First-principles data

GdCoH6 in R-3m by r2SCAN -> shear modulus G 55.5 GPa, E 137 GPa, negative ratio of transverse to axial strain 0.23, D_calc 6.13 g/cm3, incompressibility K 83.8 GPa, universal elastic anisotropy index 0.23
lithium samarium dysprosium sulfide (Li3Sm2DyS6) in #12 by r²SCAN shifted to the HSE06 gap -> n(0) 2.34, ion-clamped dielectric constant 5.47, index of refraction at 589 nm 2.47, static electronic birefringence 0.100, refractive-index anisotropy at 589 nm 0.121, V_d 14
TlCr(SO4)2 in P-3 by r²SCAN+U -> occupation n_6s per Tl atom 2.0, normalized first moment of the occupied Tl 6s projected density of states about the VBM -2.12 eV, occupation n_6p per Tl atom 0.4, normalized first moment of the occupied Tl 6p projected density of states about the VBM -3.84 eV, occupation n_3d per Cr atom 4.0, normalized first moment of the occupied Cr 3d projected density of states about the VBM -2.31 eV
PSeS3 in P21/c by r²SCAN+rVV10 -> energy above the ground-state hull 64 meV per atom, cohesive energy E_c 3.18 eV/atom, D_calc 2.64 g/cm3
lithium barium protactinium oxide (Li2Ba3PaO6) in #164 by r2SCAN -> DOS(E_F) 0.13 per eV per atom
Sc3WRu4 in R-3m by r2SCAN -> E_form -0.54 eV/atom
scandium nickel silicide (Sc3NiSi3) in #62 by r2SCAN -> E_form -0.87 eV/atom
gadolinium bismuth oxide (Gd3BiO7) in #2 by r²SCAN shifted to the HSE06 gap -> direct absorption onset at α = 1 μm⁻¹ 3.12 eV, computed onset energy in excess of the band gap E_g 0.25 eV, direct absorption onset at α = 10 μm⁻¹ 3.59 eV, direct absorption coefficient at 589 nm 0.00 per μm, limiting efficiency of a 0.5-micrometre-thick solar cell based on the direct absorption spectrum 3.5 %
NaCaCrCl6 in P-31c by r²SCAN+U+rVV10 -> size of the Ca NMR quadrupolar coupling C_Q 1.39 MHz, highest pure quadrupole resonance frequency of calcium 0.298 MHz, Cr-site V_zz -0.20 ×10²¹ V/m², quadrupole asymmetry parameter for chromium 0.00, size of the Cr NMR quadrupolar coupling C_Q 0.728 MHz, highest pure quadrupole resonance frequency of chromium 0.364 MHz
calcium telluride (CaTe2) in #140 by r²SCAN+rVV10 shifted to the HSE06 gap -> n(E ⊥ c) at 589 nm 4.63, index of refraction for c-polarized light (589 nm) 2.98
Mn-Pt compound MnPt4 in #87 by r2SCAN -> elastic modulus c16 -15.7 GPa
thallium cerium samarium sulfide (Tl3CeSm2S6) in #12 by r²SCAN+rVV10 -> net moment μ_net not counting the samarium 4f electrons 1 μB per formula unit, magnetization excluding the Sm 4f moments 0.036 T
lanthanum indium sulfide (La5InS8) in #82 by r2SCAN -> electron effective mass in the ab plane 0.98 m₀, m_e* along c 1.2 m₀
PrMnGeO5 in P-1 by r²SCAN+U -> mean Bader basin volume V_Bader of Pr 16.7 Å³, mean Bader basin volume V_Bader of Mn 8.1 Å³, mean Bader basin volume V_Bader of Ge 7.8 Å³, mean Bader basin volume V_Bader of O 13.6 Å³
Mg2IrAu in P4/mmm by r2SCAN -> E_form -0.51 eV/atom
Hf-Mo-Pd compound Hf2MoPd in #123 by r2SCAN -> lightness (L*) 77, colour parameter a* -1, b* 3, C* (CIELAB color) 4
Na2LaSbS4 in Imma by r²SCAN shifted to the HSE06 gap -> n(0) 2.63, ion-clamped dielectric constant 6.91, index of refraction at 589 nm 2.92, static electronic birefringence 0.079, refractive-index anisotropy at 589 nm 0.137, direct absorption onset at α = 1 μm⁻¹ 2.65 eV
AgGe3Te4 in #6 by r²SCAN+rVV10 -> imaginary part of the dielectric constant due to interband transitions at 3 eV 23, imaginary part of the dielectric constant due to interband transitions at 5 eV 3.3
vanadium ruthenium silicide (V3Ru4Si) in #166 by r2SCAN -> average interband ε₂ between 800 and 2500 nm 35
C20H16F2Ge in #9 by r²SCAN+rVV10 -> Ge-site V_zz 5.97 ×10²¹ V/m², quadrupole asymmetry parameter for germanium 0.13, size of the Ge NMR quadrupolar coupling C_Q 28.3 MHz, highest pure quadrupole resonance frequency of germanium 4.71 MHz
Rb2Si4O9 in P63/m by r2SCAN -> occupation n_4p per Rb atom 6.0, normalized first moment of the occupied Rb 4p projected density of states about the VBM -8.91 eV, occupation n_3p per Si atom 0.9, normalized first moment of the occupied Si 3p projected density of states about the VBM -5.21 eV, occupation n_2p per O atom 5.2, normalized first moment of the occupied O 2p projected density of states about the VBM -3.06 eV
RhTe2S6 in #12 by r²SCAN+rVV10 -> ħω_p (intraband, unscreened) 1.46 eV, minimum Drude plasma frequency over polarization directions 0.66 eV, lowest volume plasmon energy E_p 7.30 eV, interband transition threshold 0.39 eV, solar absorptance of an opaque sample 64 %, VLT (10 nm film) 38 %
La-Mg-Ni-Sn compound La2MgNi4Sn3 in #115 by r2SCAN -> average La Bader charge 1.50 e, average Mg Bader charge 1.45 e, average Ni Bader charge -0.83 e, average Sn Bader charge -0.38 e
RbH2SeI in #51 by r²SCAN+SOC -> hole-band spin splitting 0.00 meV, linear spin-splitting coefficient for holes 0.00 eV Å, conduction band spin-splitting energy 0.00 meV, linear spin-splitting coefficient of the conduction band 0.00 eV Å
La4Se3S in #221 by r²SCAN+rVV10 -> La–S nearest-neighbor distance 3.02 angstrom, La–Se nearest-neighbor distance 3.02 angstrom
sodium mercury telluride (Na2HgTe2) in #72 by r²SCAN+rVV10 shifted to the HSE06 gap -> computed onset energy in excess of the band gap E_g 0.55 eV, direct absorption onset at α = 10 μm⁻¹ 2.17 eV, direct absorption coefficient at 589 nm 8.1 per μm, limiting efficiency of a 0.5-micrometre-thick solar cell based on the direct absorption spectrum 17.6 %
lanthanum scandium germanide (LaScGe) in #139 by r2SCAN -> E_form -0.83 eV/atom
C22H16Cd2N6O8 in #2 by r²SCAN+rVV10 shifted to the HSE06 gap -> n(0) 1.80, ion-clamped dielectric constant 3.24, index of refraction at 589 nm 1.87, static electronic birefringence 0.345, refractive-index anisotropy at 589 nm 0.428, V_d 11
gold indium telluride (AuIn2Te) in #166 by r²SCAN+rVV10 -> occupied Te 5s band center relative to the Fermi level -11.30 eV, occupation n_5p per Te atom 4.2, occupied Te 5p band center relative to the Fermi level -2.98 eV
lanthanum copper gold silicide (LaCuAuSi2) in #119 by r2SCAN (remark: metallic, and in good metals electrons carry most of the heat) -> bulk modulus divided by modulus of rigidity 1.76, longitudinal elastic wave velocity (v_l) 4.97 km s⁻¹, shear wave velocity 2.83 km s⁻¹, v_m 3.14 km s⁻¹, Debye temp. 355 K, minimum phonon thermal conductivity 0.85 W/m-K
Sr-Mg-In compound SrMg3In in #11 by r2SCAN -> imaginary part of the dielectric constant due to interband transitions at 0.5 eV 68, imaginary part of the dielectric constant due to interband transitions at 0.75 eV 48, imaginary part of the dielectric constant due to interband transitions at 1 eV 35, imaginary part of the dielectric constant due to interband transitions at 1.25 eV 25, imaginary part of the dielectric constant due to interband transitions at 1.5 eV 20, imaginary part of the dielectric constant due to interband transitions at 2 eV 25
Fr4IBr3 in #65 by r²SCAN+rVV10 -> mean Bader basin volume V_Bader of Fr 46.8 Å³, mean Bader basin volume V_Bader of I 61.2 Å³, mean Bader basin volume V_Bader of Br 49.4 Å³